Simulation summary

[SevenNet-l3i5 (machine-learned potential)] FePd2Ni in P2/m, neutral Ni-on-Pd antisite (next to 4 Fe, 2 Ni and 6 Pd), 32-atom cell, from the pure elements: formation enthalpy = 0.00 eV
[SOGGA] Sc5Pd4Zn in P4/mmm, neutral Zn vacancy, 40-atom cell, from the pure elements (remark: doubtful: it includes the strain energy of another functional's geometry): formation enthalpy = 1.60 eV
[optB88-vdW] Pt6Ge3Si in #12, neutral missing Pt atom (next to 3 Ge, 4 Pt and 2 Si), 30-atom cell, from the pure elements (remark: doubtful: it includes the strain energy of another functional's geometry): formation enthalpy = 0.36 eV
[PET-MAD-S 1.6 (machine-learned potential)] La2SnGe2 in #127, neutral missing Sn atom, 30-atom cell, from the pure elements: formation enthalpy = 0.96 eV